According to DFT (r2SCAN), W3Ge (P4/nmm, tetragonal) has a cell volume per atom of 15.5 Å³/atom.
According to DFT (r2SCAN), Ba2B2O5 (P21/c) has a cell volume per atom of 15.9 Å³/atom.
According to DFT (r2SCAN), Sr3Ru2O9(0001) surface (R-3m, rhombohedral) has a r²SCAN adsorption energy E_ads of molecularly adsorbed H2 of -0.08 eV.
At the DFT (r2SCAN) level, Mn3V3O8 (P-1, triclinic) shows a formation energy of -2.38 eV/atom.